## hydroxylated rutile-SnO2(110) carrying 4.7 terminal OH nm⁻² and 4.7 bridging OH nm⁻², reaction O-GaEt2* + H2O → O-GaEt(OH)* + C2H6 (co-reactant's ligand exchange; following O-H* + GaEt3 → O-GaEt2* + C2H6; the grafted Ga is bonded to one O and one OH of the surface), A = 1.29 nm² per surface cell
transition-state theory on HSE06-D3(BJ)//r2SCAN+rVV10 results
remark: r2SCAN+rVV10 missed its lab check on barriers; sensitive to the slab's thickness
log10 k_ads→TS (k in s⁻¹) at 300 °C: 2.0
log10 k_ads→TS (k in s⁻¹) at 400 °C: 3.5

## Si_Ga near the a-SiO2/a-InGaZnO4 interface, a-InGaZnO4 side, 1.8 Å from interface 2, site with 5 O nearest neighbors
r²SCAN results
remark: one site in one model; shallow levels aren't counted
charge state stable throughout the band gap of amorphous InGaZnO4: 1 e

## low-density a-InGaZnO4 (5.53 g/cm³) with interstitial O
HISS results
remark: a learned potential made the glass; not checked against measurements, and a related check on crystals missed
standard deviation of the (0/-2) charge transition level over sites: 0.28 eV
standard deviation over sites of the (0/-2) transition level above the valence band maximum: 0.33 eV

## clean GaN(11-20), reaction C3H8(g) → CH(CH3)2* + H* (dissociative adsorption; CH(CH3)2 goes to the Ga atom and H to the N atom) at two bonded surface atoms (bare Ga and bare N), 1.14 nm² cell
HSE06-D3(BJ)//r2SCAN+rVV10 results
remark: not checked against measurements
initial-state adsorption energy ΔE_ads (negative if energetically favourable): -0.56 eV
reaction energy relative to the separated reactants: -0.95 eV

## perovskite SrHfO3 with 1 W substituting for Hf and 1 Sr vacancy per 8 formula units, most stable configuration found, fully relaxed, P1 symmetry, pseudocubic a ≤ b ≤ c, clamped single-domain values at 0 K
LDA results
remark: not checked against measurements; the cell is polar, so this may be a frozen ferroelectric's response
differential permittivity along a averaged over fields from −1 to +1 MV/cm: 37.5
ΔPa at E = 1 MV/cm (stiffer polarity): 3.16 μC/cm²
stored energy density ∫E dP from 0 to 1 MV/cm along a, in the stiffer sense: 1.55 J/cm³
induced polarization P_ind (1 MV/cm, E ∥ a, softer sense): 3.31 μC/cm²
Wst (1 MV/cm, E ∥ a, softer sense): 1.66 J/cm³

## C-for-N substitution at the Σ = 5 (210)[001] symmetric tilt GB in rock-salt-structured TiN, 1 solute atom per 0.80 nm²
PBEsol results
remark: not checked against measurements
Rice-Wang change in cleavage work per impurity atom (negative when embrittling), impurity at its minimum-energy site on either cleaved surface: -0.08 eV

## As2Se3 in the amorphous state, one H2O molecule
rev-vdW-DF2 on r2SCAN+rVV10 geometries results
remark: not checked against measurements; a learned potential made the glass
E_sol (most stable site, vs. free gas, < 0 if bound, median of 5 cells): -0.55 eV

## (0001) face of β-Si3N4 carrying 6.0 Si–H and 6.0 NH per nm², etch step (*N)2(*NH)SiH + HCl(g) → (*N)(*NH)SiHCl + *NH (HCl breaking the Si-N back bond (to *N)), simulation cell of 1.50 nm²
r2SCAN+rVV10 results
ΔZPE‡ (relative to the adsorbed state): 0.08 eV
zero-point energy correction to the TS energy with respect to the isolated reactants: 0.14 eV
change in zero-point energy upon adsorption, before reaction: 0.05 eV
ZPE correction to the reaction energy (separated reactants → product): 0.15 eV

## the gas-phase dissociation CoH(cod)⁺ (rearranged) → Co(cod)⁺ + H, cod: 1,5-cyclooctadiene
ωB97M-V//ωB97X-D3(BJ) results
remark: not checked against measurements; the double hybrid and the other functionals disagree; a ground state's spin is unsure; spin-contaminated
energy change on dissociation at 0 K: 1.60 eV

## clean (010)-oriented NiSi surface (Pnma convention, b shorter than a and c), Si atom (bonded to 2 C and 2 Cl) of intact adsorbed SiMe2Cl2, at a coverage of 0.89/nm²
PBEsol ΔSCF on r2SCAN+rVV10 geometries results
remark: not checked against measurements; the thin slab distorts; the surface is metastable, as it has a lower form; at best metastable, as a reacted form is lower
core-level Si 2p3/2 binding-energy shift (relative to Si bonded to 2 C and 2 Cl in gaseous SiMe2Cl2, after adding the adsorbate-free surface's work function): -0.85 eV

## SiH2CH3/NbSi2(10-12) (Si termination, N(CH3)2 precoverage 3.9 nm⁻²), in-plane cell area 1.53 nm²
optB88-vdW//rev-vdW-DF2 results
remark: the same calculation in rev-vdW-DF2 missed its lab check on clean surfaces; the surface itself rearranges
formation energy E_f with respect to gaseous CH4, SiH4 and H2: -0.17 eV
change in adsorption energy relative to the clean surface (positive = weaker binding): 0.47 eV

## gallium zinc oxide (amorphous, 1 Ga per 2 Zn), O atom (bonded to 4 Zn; 3.68 Å from the defect) at an O vacancy holding one H (charge -1; as H on metal; the missing O was bonded to 1 Ga and 3 Zn; nearest metals Zn at 1.8 Å, Zn at 1.9 Å, Ga at 2.3 Å, Zn at 2.4 Å and Zn at 3.3 Å)
r²SCAN results
remark: not checked against measurements; a learned potential made the glass; metals trap two of the electrons, and in HSE06 such forms are almost never as stable as charge +1; includes a lasting rearrangement of the glass; without the cell's charged background, about 0.2 eV higher per unit of positive charge; with the core hole its sign may differ
initial-state O 1s binding energy relative to the average for oxygen in the defect-free film: -0.04 eV
initial-state ΔBE(O 1s) vs. the same atom without the defect: -0.06 eV

## GaAs (F-43m) with 6.25% of the Ga atoms replaced by Hf (1.4×10²¹ cm⁻³), neutral dopants on a regular lattice, r2SCAN cell of the dopant-free crystal, SOC off
r²SCAN results
remark: not checked against measurements
scattering potential of the dopant for conduction electrons (product of cell volume and r.m.s. matrix element, wave vector change 1.11 Å⁻¹, 0.41 eV from the band edge): 70 eV Å³

## RuCl4* → RuCl3* + Cl* on Ru(0001) precovered with 4.9 C2H5/nm², in-plane cell area 1.02 nm²
r2SCAN+rVV10//rev-vdW-DF2 results
remark: the same calculation in rev-vdW-DF2 missed its lab check on clean surfaces' barriers; the layer has a lower arrangement that the search missed; the barrier may be too high, as the path starts above the reactants' lowest state; the layer rearranges into a higher form than its reference, and a lower one may exist; the search may have missed a lower arrangement of the layer; may be bound too weakly, as this method favours another spin
TS energy shift, covered minus clean surface, gas-referenced: 2.77 eV

## indium zinc oxide (amorphous, 5 In per 1 Zn), In atom (bonded to 6 O; to 5 O without the defect; 2.92 Å from the defect) at interstitial H (charge -1; as a hydroxyl; nearest metals In at 2.6 Å, In at 2.6 Å, In at 2.7 Å, Zn at 2.9 Å and In at 2.9 Å)
HSE06 on r2SCAN geometries results
remark: such values missed their lab check, which had only other elements; a learned potential made the glass; it may ionize in a larger cell; metals trap two of the electrons, and in HSE06 such forms are almost never as stable as charge +1; includes a lasting rearrangement of the glass
¹¹⁵In nuclear quadrupole coupling constant (C_Q): -314 MHz

## gas-phase protolysis Mo((CH3)3CN)2(N(CH3)2)2 + CH3OH → Mo((CH3)3CN)2(N(CH3)2)(CH3O) + HN(CH3)2
transition-state theory with Eckart tunneling on PBE0-D3(BJ)//ωB97X-D3(BJ) results
remark: the same calculation in ωB97M-V missed its lab check on rates
log₁₀[k∞(100 °C)/(cm³ molec⁻¹ s⁻¹)]: -16.8
log₁₀[k∞(200 °C)/(cm³ molec⁻¹ s⁻¹)]: -16.6
log₁₀[k∞(300 °C)/(cm³ molec⁻¹ s⁻¹)]: -16.4
log₁₀[k∞(400 °C)/(cm³ molec⁻¹ s⁻¹)]: -16.2

## a Si dangling bond (backed by two Si and one O) near the interface of Al2O3 on Si(001), 0.6 Å into the Si from interface 2, the lower (001) face of Si against Al2O3, total charge 0, reaction: Si-F + H2O → Si-OH + HF
HISS results
remark: one path at one site in one model; an end point may not be fully relaxed; the path dips below its end; not checked against measurements
reverse reaction barrier: 0.65 eV
ΔE_rxn: 1.41 eV

## zincite (zinc oxide), S substitutional on O next to a Zn vacancy, charge -1, spin 1/2, about Cs symmetry, nucleus: O with 3 Zn at 1.89 to 1.90 Å, 3.01 Å from the atom with the most spin, mean of 2 alike
DD-PBE0 on HSE06 geometries results
remark: this charge is never the stable one
isotropic hyperfine interaction with the oxygen-17 nucleus: -19.3 MHz
¹⁷O anisotropic HFCC A_aniso (A∥ = A_iso + 2A_aniso): -14.6 MHz
nuclear quadrupole coupling constant of ¹⁷O: 2.82 MHz
net unpaired spin inside the atomic Voronoi polyhedron: 0.088 electrons

## Ca-substituted polar orthorhombic HfO2 with Ca on 6.25% of cation sites and 3.12% of the O sites vacant to compensate it, (001) film with εxx = εyy = 0% in the film plane, one Hf30Ca2O62 SQS supercell, all polar units switched together via the tetragonal phase
r2SCAN+rVV10 results
remark: this method missed its lab check; the tetragonal structure is distorted; real films switch at far lower fields
intrinsic Ec from the steepest slope of the path (forward): 16.1 MV/cm
intrinsic coercive field for backward switching, from the steepest slope of the energy path: 10.2 MV/cm

## formation of cyclo[C(CH3)CH2CH2CH2CH]* and H* from cyclo[C(CH3)CH2CH2CH2CH2]* on the HfN(100) facet with Hf/N termination
RPBE//rev-vdW-DF2 results
reaction barrier measured from the adsorbed reactant: 1.18 eV

## gaseous CoCp(C2Me2)(CO), name: (2-butyne)(carbonyl)(cyclopentadienyl)cobalt
binary-encounter-Bethe (BEB) theory on G0W0 levels//ωB97X-D3(BJ) results
remark: not checked against measurements
total EI cross section (50 eV): 27.7 Å²
total EI cross section (70 eV): 29.8 Å²
total EI cross section (100 eV): 29.6 Å²
total EI cross section (200 eV): 24.5 Å²
total EI cross section (500 eV): 15.0 Å²
total EI cross section (1000 eV): 9.29 Å²

## gaseous Mo(MeCp)(CO)2, name: dicarbonyl(methylcyclopentadienyl)molybdenum
binary-encounter-Bethe (BEB) theory on G0W0 levels//ωB97X-D3(BJ) results
remark: not checked against measurements
total EI cross section (8 eV): 0.399 Å²
total EI cross section (10 eV): 1.63 Å²
total EI cross section (12 eV): 3.17 Å²
total EI cross section (15 eV): 5.79 Å²
total EI cross section (20 eV): 11.5 Å²
total EI cross section (30 eV): 19.7 Å²

## F-terminated m-HfO2(-111) (18.3 F nm⁻²), top Hf atom (originally bonded to 6 F; already out on the surface, 6.3 Å from its lattice site) carrying 3 SCH3 (the surface has 3 F fewer), on a reconstructed surface, cell area 1.31 nm²
r2SCAN+rVV10 results
remark: includes a rearrangement of the surface; the surface has many rebuilt forms, and lower ones may exist; the surface is metastable, as it has a lower form
QTAIM charge of the Hf atom: 2.49 e
total ligand charge from Bader analysis: -1.40 e
distance the Hf atom is displaced outwards: -0.16 Å
shortest Hf-surface bond distance, d_min: 2.21 Å
number of unbroken bonds between the Hf atom and the surface: 2

## gaseous Se(NH2)(NEtMe), name: amido(ethylmethylamido)selenium
G0W0@ωB97X-D3(BJ)//ωB97X-D3(BJ) results
binding energy of occupied level 13 counted down from the HOMO, degenerate levels counted once: 18.8 eV